DFT results

| Compound | Space group | System | Functional | Calculated energy gap [eV] |
|---|---|---|---|---|
| C3H12BN (trimethylamine borane) | R3m | under 3 GPa pressure | HSE06+D3 | 8.1 |